Compound  Space group  System  Functional  Result
RuFeIrSi  F-43m  Au(Ru) center, 25% Au doping  HISS  density of states within about 0.4 eV of the Fermi level 0.264 states/eV per atom; spin polarisation near the Fermi level 24.07 %; net spin moment of the cell 19.01 μB; largest spin moment on one atom 3.587 μB
Mg6Rh2Pt  P-3m1  -  r2SCAN+SOC  density of states within about 0.4 eV of the Fermi level 0.304 states/eV per atom